With DFT (r2SCAN), we obtain for an As dopant on a Sb site (next to 3 Al and 1 Ga) in ordered Ga$_{0.25}$Al$_{0.75}$Sb in Pmm2 (1 in 16) a lattice parameter along the a axis of 4.339 Å, a lattice parameter b of 8.678 Å, a lattice constant c of 6.135 Å, a ⟨d$_{NN}$⟩ (dopant site, 4-fold coordination) of 2.510 Å and a per-atom volume change ΔV/V$_0$ of -1.507 %.

Calculations on a Hf dopant on an In site in phi-AgIn$_2$ (1 in 16) with optB88-vdW (remark: doubtful: it includes the strain energy of another functional's geometry) yield a substitution energy of 0.71 eV.

With r²SCAN+D3(BJ)-ATM, we obtain for ZnAl$_3$(110) in P4/mmm (8.0 Å film) a surface energy per unit area of 1.23 J m-2.

With hybrid DFT (HSE06), we obtain for Fe$_3$PdNi$_6$(100) in P2$_1$/m (12.6 Å film) a net magnetization of 1.51 μB per atom.

Calculations on Ba$_2$MnB$_2$O$_6$(010) in C2/m (8.0 Å film) with DFT-PBEsol (remark: not the ground state) yield an E$_{vac}$ − E$_{CBM}$ of 2.30 eV.

Calculations on ScSn3 in P63/mmc with DFT-PBEsol yield an E$_f$ of -0.34 eV per atom.

With optB88-vdW, we obtain for K$_2$CdCl$_4$(100) in C2/m (11.5 Å film) a calculated minimum direct energy gap of 3.841 eV.

Calculations on a film with its surfaces parallel to the (11$\bar{2}$0) planes of La$_2$PtPd (about 8 Å thick ({110} on the underlying cubic axes), with Gd for the outermost La) with hybrid DFT (HSE06) yield a calculated energy band gap of 0.00 eV.

With r²SCAN+SOC, we obtain for a neutral Rh monovacancy in MgRh$_2$Si in Cmcm (24-atom cell, from the pure elements) a ΔE$_f$ of 1.92 eV.

Calculations on neutral H at an interstitial site in Ba$_2$Pd$_3$Ga$_4$Sn in C222 (30-atom cell) with HISS yield a DOS within ~0.4 eV of E$_F$ of 0.382 states/eV per atom.

With DFT (r2SCAN), we obtain for In substituting for Ga in BaMg2Ag2Ga2 in R-3m (1 in 8) a DOS within ~0.4 eV of E$_F$ of 0.497 states/eV per atom.

With SevenNet-0 (machine-learned potential), we obtain for the neutral Ni self-interstitial in ZrNiSi in Pnma (24-atom cell, from the pure elements) a ΔE$_f$ of 1.23 eV.

With hybrid DFT (HSE06), we obtain for α″-Fe$_8$N(101) (4.1 Å film) (remark: doubtful) a work function φ of 4.58 eV.

With vdW-DF3-opt1, we obtain for ordered Hf$_{0.5}$Zr$_{0.5}$NbSi in I4mm a DOS within ~0.2 eV of E$_F$ of 0.475 states/eV per atom.

Calculations on SrCuInSe$_3$(010) in P2$_1$/m (10.1 Å film) with PET-MAD-S 1.6+D3(BJ) (machine-learned potential) yield a surface energy per unit area of 0.70 J m-2.

With optB88-vdW, we obtain for a two-dimensional structure of TiSTe in R$\bar{3}$m (1 layer) (remark: doubtful: it includes the strain energy of another functional's geometry) an E$_f$ of -1.07 eV per atom.